Formula, Functional, Bulk modulus B [GPa]
Fe2P-type GePt2, r²SCAN, 187